DFT results

| crystal | system | theory | remark | result |
|---|---|---|---|---|
| metathesis reaction InCl<sub>3</sub> + Si<sub>2</sub>H<sub>6</sub> → InHCl<sub>2</sub> + SiH<sub>3</sub>SiH<sub>2</sub>Cl in the gas phase | - | PBE0-D3(BJ)//ωB97X-D3(BJ) | not checked against measurements | activation enthalpy ΔH‡ at 298 K for the singlet pathway from isolated reactants 56.9 kJ mol⁻¹ |
| the gas-phase abstraction Ru(dmpd)2 + OH → Ru(CH3C(CH2)CHC(CH2)CH2)(dmpd) + H2O | dmpd: 2,4-dimethylpentadienyl | PBE0-D3(BJ)//ωB97X-D3(BJ) | the same calculation in ωB97M-V missed its lab check on activation energies | 298 K activation enthalpy for the doublet channel measured from the separated-reactant asymptote -28.8 kJ mol⁻¹ |
| gas-phase reaction MoOCl4 + SiH(OSiH3)3 → MoH(OSi(OSiH3)3)Cl4 | second reactant: a molecular model of a hydride; surface modeled: silica | PBE0-D3(BJ)//ωB97X-D3(BJ) | not checked against measurements | activation enthalpy ΔH‡ at 298 K for the singlet pathway from isolated reactants 81.1 kJ mol⁻¹ |
| the gas-phase reaction MoOF4 + cyclo[OSiH2OSiH2] → MoO(OSiH2OSiH2F)F3 | second reactant: a molecular model of a siloxane ring of two Si; surface modeled: silica | PBE0-D3(BJ)//ωB97X-D3(BJ) | not checked against measurements | activation enthalpy ΔH‡ at 298 K for the singlet pathway from isolated reactants -25.9 kJ mol⁻¹ |
| metathesis reaction TiCl<sub>4</sub> + Si<sub>2</sub>H<sub>6</sub> → TiHCl<sub>3</sub> + SiH<sub>3</sub>SiH<sub>2</sub>Cl in the gas phase | - | PBE0-D3(BJ)//ωB97X-D3(BJ) | not checked against measurements | activation enthalpy ΔH‡ at 298 K for the singlet pathway from isolated reactants 107.1 kJ mol⁻¹ |
| gas-phase reaction AlH2(NHMe) → AlH3 + HN=CH2 | - | ωB97M(2)//PBE0-D3(BJ) | not checked against measurements; the saddle lies below the separated products | H<sub>TS</sub> − H<sub>reactants</sub> at 298 K, single step 166.2 kJ mol⁻¹ |
| gas-phase reaction Si(CH3)3(NHSi(CH3)3) + Si(CH3)(OSiH3)3 → Si(CH3)4 + Si(CH3)3(NHSi(OSiH3)3) | second reactant: a molecular model of a methyl; surface modeled: a low-k organosilicate | ωB97M-V//ωB97X-D3(BJ) | not checked against measurements | activation enthalpy ΔH‡ at 298 K for the singlet pathway from isolated reactants 225.8 kJ mol⁻¹ |
| gas-phase reaction MoCl5 + cyclo[CH2SiH2CH2SiH2] → Mo(CH2SiH2CH2SiH2Cl)Cl4 | second reactant: a molecular model of a carbosilane ring of two Si; surface modeled: a low-k organosilicate | r2SCAN-D4//ωB97X-D3(BJ) (ωB97X-V for some structures) | not checked against measurements | 298 K activation enthalpy for the doublet channel measured from the separated-reactant asymptote 79.5 kJ mol⁻¹ |
| gas-phase reaction Ta(NEt2)5 + H2S → Ta(NEt2)4(SH) + HNEt2 | - | ωB97M-V//PBE0-D3(BJ) | not checked against measurements; the barrier from the reactants' complex may be much higher | enthalpy of activation at 298 K (one step, relative to separated reactants) 36.4 kJ mol⁻¹; activation Gibbs energy ΔG‡ at 298 K and 1 bar for a single step, with separated reactants as the zero of energy 89 kJ mol⁻¹; activation Gibbs energy ΔG‡ at 500 K and 1 bar for a single step, with separated reactants as the zero of energy 125 kJ mol⁻¹; activation Gibbs energy ΔG‡ at 700 K and 1 bar for a single step, with separated reactants as the zero of energy 160 kJ mol⁻¹ |
| gas-phase reaction Ta(N(CH3)2)5 → Ta(CH3NCH2)(N(CH3)2)3 + HN(CH3)2 | - | optB88-vdW//PBE0-D3(BJ) | the same calculation in ωB97M-V missed its lab check on main-group barriers | transition-state enthalpy relative to reactants at 298 K, one step 130.0 kJ mol⁻¹ |
| gas-phase reaction V(OMe)4 + NH3 → V(NH2)(OMe)3 + MeOH | - | ωB97M-V//PBE0-D3(BJ) | not checked against measurements; the barrier from the reactants' complex may be much higher | enthalpy of activation at 298 K (one step, relative to separated reactants) 53.2 kJ mol⁻¹; activation Gibbs energy ΔG‡ at 298 K and 1 bar for a single step, with separated reactants as the zero of energy 102 kJ mol⁻¹; activation Gibbs energy ΔG‡ at 500 K and 1 bar for a single step, with separated reactants as the zero of energy 133 kJ mol⁻¹; activation Gibbs energy ΔG‡ at 700 K and 1 bar for a single step, with separated reactants as the zero of energy 162 kJ mol⁻¹ |
| gas-phase reaction B(NEtMe)3 + NH3 → B(NH2)(NEtMe)2 + HNEtMe | - | ωB97M-V//PBE0-D3(BJ) | not checked against measurements; the barrier from the reactants' complex may be much higher | enthalpy of activation at 298 K (one step, relative to separated reactants) 117.9 kJ mol⁻¹; activation Gibbs energy ΔG‡ at 298 K and 1 bar for a single step, with separated reactants as the zero of energy 165 kJ mol⁻¹; activation Gibbs energy ΔG‡ at 500 K and 1 bar for a single step, with separated reactants as the zero of energy 196 kJ mol⁻¹; activation Gibbs energy ΔG‡ at 700 K and 1 bar for a single step, with separated reactants as the zero of energy 227 kJ mol⁻¹ |
| reaction of Rh(CH<sub>2</sub>CHCH<sub>2</sub>)<sub>3</sub> with HI to form Rh(CH<sub>2</sub>CHCH<sub>2</sub>)<sub>2</sub>I and CH<sub>3</sub>CHCH<sub>2</sub> in the gas phase | - | r2SCAN-D4//ωB97X-D3(BJ) | the same calculation in ωB97M-V missed its lab check on activation energies | activation enthalpy ΔH‡ at 298 K for the singlet pathway from isolated reactants 7.6 kJ mol⁻¹ |
| the gas-phase oxidative addition Rh(MeCp) + HI → RhH(MeCp)I | - | r2SCAN-D4//ωB97X-D3(BJ) | the same calculation in ωB97M-V missed its lab check on activation energies | TS enthalpy relative to isolated reactants (triplet surface, T = 298 K) -87.5 kJ mol⁻¹ |
| the gas-phase silylation SiCl(CH3)3 + SiH4 → CH3SiCl(CH3)SiH3 + CH4 | - | r2SCAN-D4//ωB97X-D3(BJ) | not checked against measurements | activation enthalpy ΔH‡ at 298 K for the singlet pathway from isolated reactants 286.7 kJ mol⁻¹ |
| the gas-phase reaction Al(CH3)3 + Si(NH2)(OSiH3)3 → Al(NHSi(OSiH3)3)(CH3)2 + CH4 | second reactant: a molecular model of an amino group on oxide; surface modeled: silicon oxynitride | PW6B95-D3(BJ)//ωB97X-D3(BJ) | not checked against measurements | activation enthalpy ΔH‡ at 298 K for the singlet pathway from isolated reactants -1.5 kJ mol⁻¹ |
| the gas-phase abstraction Al(CH3CH(CH3)O)(CH3)2 + CH3 → Al(CH3C(CH3)O)(CH3)2 + CH4 | - | PW6B95-D3(BJ)//ωB97X-D3(BJ) | the same calculation in ωB97M-V missed its lab check on activation energies | 298 K activation enthalpy for the doublet channel measured from the separated-reactant asymptote 17.6 kJ mol⁻¹ |
| gas-phase reaction AlCl3 + H2O → AlCl2(OH) + HCl | - | r2SCAN-D4//ωB97M-V | not checked against measurements; the saddle lies below the separated products; the reactants first form a complex; the barrier from the reactants' complex may be much higher | enthalpy of activation at 298 K (one step, relative to separated reactants) -30.2 kJ mol⁻¹ |
| gas-phase reaction Nb(OMe)5 + H2O → Nb(OH)(OMe)4 + MeOH | - | ωB97M-V//PBE0-D3(BJ) | not checked against measurements; the saddle lies below the separated products; the reactants first form a complex; the barrier from the reactants' complex may be much higher | enthalpy of activation at 298 K (one step, relative to separated reactants) -18.4 kJ mol⁻¹; activation Gibbs energy ΔG‡ at 298 K and 1 bar for a single step, with separated reactants as the zero of energy 31 kJ mol⁻¹; activation Gibbs energy ΔG‡ at 500 K and 1 bar for a single step, with separated reactants as the zero of energy 65 kJ mol⁻¹; activation Gibbs energy ΔG‡ at 700 K and 1 bar for a single step, with separated reactants as the zero of energy 99 kJ mol⁻¹ |
| gas-phase reaction PH2(OMe) → PH + MeOH | - | ωB97M-V//PBE0-D3(BJ) | not checked against measurements; the products need a change of spin | H<sub>TS</sub> − H<sub>reactants</sub> at 298 K, single step 266.4 kJ mol⁻¹; activation Gibbs energy ΔG‡ at 298 K and 1 bar for a single step 264 kJ mol⁻¹; activation Gibbs energy ΔG‡ at 500 K and 1 bar for a single step 263 kJ mol⁻¹; activation Gibbs energy ΔG‡ at 700 K and 1 bar for a single step 261 kJ mol⁻¹ |
| gas-phase reaction CH3CH2SH + Si(OCH3)(OSiH3)3 → Si(OH)(OSiH3)3 + CH3CH2SCH3 | second reactant: a molecular model of a methoxy group; surface modeled: silica | ωB97M-V//ωB97X-D3(BJ) | not checked against measurements | activation enthalpy ΔH‡ at 298 K for the singlet pathway from isolated reactants 282.2 kJ mol⁻¹ |
| gas-phase formation of IrH(acac)I(CO)<sub>2</sub> from Ir(acac)(CO)<sub>2</sub> and HI via oxidative addition | acac: acetylacetonate | r2SCAN-D4//ωB97X-D3(BJ) | the same calculation in ωB97M-V missed its lab check on activation energies | activation enthalpy ΔH‡ at 298 K for the singlet pathway from isolated reactants 4.9 kJ mol⁻¹ |
| reaction of SiF<sub>4</sub> with N<sub>2</sub>H<sub>4</sub> to form SiF<sub>3</sub>NHNH<sub>2</sub> and HF in the gas phase | - | CCSD(T)//ωB97X-D3(BJ) | the same calculation in ωB97M-V missed its lab check on activation energies | activation enthalpy ΔH‡ at 298 K for the singlet pathway from isolated reactants 114.4 kJ mol⁻¹ |
| the gas-phase reaction Pt(CH3)2(cod) → Pt(cyclo[CH2CH2CHCHCH2CHCHCH])(CH3) + CH4 | cod: 1,5-cyclooctadiene | CCSD(T)//PBE0-D3(BJ) | the same calculation in ωB97M-V missed its lab check on main-group barriers; a bond opens before this saddle, over an unknown barrier | transition-state enthalpy relative to reactants at 298 K, one step 226.7 kJ mol⁻¹ |